Calculated properties

* 4H-Ge (space group P63/mmc), +3% biaxial strain in the (10-10) plane, other dimensions held: Tersoff (force field) lowest optical phonon frequency at Γ (imaginary shown as negative) 73.88 1/cm
* thallium vanadium fluoride Tl3VF8 (space group Cmcm): DFT (r2SCAN) net magnetization 0.00 μB per atom
* tin zinc oxide Sn3ZnO4 (space group Pmm2), (001)-plane biaxial strain: +3%: DFT (LDA) theoretical direct band gap 1.817 eV
* GaB3P4 (space group P-43m): DFT (PBE) Hill-averaged Poisson ratio 0.171, Vickers hardness (empirical model) 16.70 GPa, polycrystalline P-wave velocity 9.051 km s⁻¹, polycrystalline shear wave velocity 5.704 km s⁻¹, elastic-constant Debye temperature TD 779.1 K